r2SCAN run on BaVSbO6 (space group P-31c, no. 163) finished: electrons per atom (filled shells, Sb 5p) = 1.0, band centre from the valence band top (filled shells, Sb 5p) = -4.08 eV, electrons per atom (filled shells, O 2p) = 5.0, band centre from the valence band top (filled shells, O 2p) = -1.87 eV
r²SCAN+rVV10 run on CsAg2IrCl8 (space group P-1, no. 2) finished: electrons per atom (filled shells, Cs 5p) = 6.0, band centre from the Fermi level (filled shells, Cs 5p) = -6.88 eV, electrons per atom (filled shells, Ag 4d) = 9.7, band centre from the Fermi level (filled shells, Ag 4d) = -2.97 eV, electrons per atom (filled shells, Ir 5d) = 7.2, band centre from the Fermi level (filled shells, Ir 5d) = -2.94 eV
r2SCAN run on Ra4ScWReO12 (space group R3m, no. 160) finished: electrons per atom (filled shells, O 2p) = 5.0, band centre from the valence band top (filled shells, O 2p) = -1.99 eV
r2SCAN run on VRhPdZn (space group P4mm, no. 99) finished: electrons per atom (filled shells, Zn 3d) = 10, band centre from the Fermi level (filled shells, Zn 3d) = -7.30 eV
r2SCAN run on CaInGa2 (space group P4/mmm, no. 123) finished: electrons per atom (filled shells, In 5s) = 1.2, band centre from the Fermi level (filled shells, In 5s) = -5.23 eV, electrons per atom (filled shells, In 5p) = 2.1, band centre from the Fermi level (filled shells, In 5p) = -3.11 eV, electrons per atom (filled shells, Ga 4s) = 1.4, band centre from the Fermi level (filled shells, Ga 4s) = -5.61 eV
r²SCAN+rVV10 run on La6Bi2TeSe3 (space group C2/m, no. 12) finished: electrons per atom (filled shells, La 5d) = 2.1, electrons per atom (filled shells, La 4f) = 0.2, band centre from the Fermi level (filled shells, La 4f) = -2.01 eV, electrons per atom (filled shells, Bi 6s) = 1.5, band centre from the Fermi level (filled shells, Bi 6s) = -10.80 eV, electrons per atom (filled shells, Bi 6p) = 3.6
r2SCAN run on Zr3NiPd3As4 (space group Pm, no. 6) finished: electrons per atom (filled shells, As 4s) = 1.5, band centre from the Fermi level (filled shells, As 4s) = -12.07 eV, electrons per atom (filled shells, As 4p) = 3.7, band centre from the Fermi level (filled shells, As 4p) = -4.12 eV
r²SCAN+U run on MnFeO4 (space group P2/c, no. 13) finished: electrons per atom (filled shells, Mn 3d) = 4.7, band centre from the Fermi level (filled shells, Mn 3d) = -4.22 eV, electrons per atom (filled shells, Fe 3d) = 5.6, band centre from the Fermi level (filled shells, Fe 3d) = -6.08 eV, electrons per atom (filled shells, O 2p) = 4.9, band centre from the Fermi level (filled shells, O 2p) = -3.17 eV
r2SCAN run on HfZrMoPt (space group F-43m, no. 216) finished: electrons per atom (filled shells, Pt 5d) = 8.8, band centre from the Fermi level (filled shells, Pt 5d) = -4.47 eV
r2SCAN run on Lu5Ga3 (space group P6_3/mcm, no. 193) finished: electrons per atom (filled shells, Lu 5d) = 2.0, band centre from the Fermi level (filled shells, Lu 5d) = -1.63 eV, electrons per atom (filled shells, Lu 4f) = 14, band centre from the Fermi level (filled shells, Lu 4f) = -4.81 eV, electrons per atom (filled shells, Ga 4s) = 1.1, band centre from the Fermi level (filled shells, Ga 4s) = -6.06 eV
r2SCAN run on La2AlSi (space group Pmc2_1, no. 26) finished: electrons per atom (filled shells, Si 3p) = 3.0, band centre from the Fermi level (filled shells, Si 3p) = -2.11 eV
r2SCAN run on Ru2ZnSi (space group Fm-3m) finished: electrons per atom (filled shells, Ru 4d) = 7.7, band centre from the Fermi level (filled shells, Ru 4d) = -2.37 eV, electrons per atom (filled shells, Zn 3d) = 9.9, band centre from the Fermi level (filled shells, Zn 3d) = -7.34 eV, electrons per atom (filled shells, Si 3p) = 2.8, band centre from the Fermi level (filled shells, Si 3p) = -4.46 eV